Co substituting for Si at the (101) twin boundary in MnP-type NiSi, substituting for Si 1.8 Å from the boundary plane, one solute atom per 1.01 nm² by r2SCAN (remark: not checked against measurements) → bulk-to-segregation-site energy difference for the solute, substitutional in bulk NiSi as reference (negative = exothermic segregation) -0.01 eV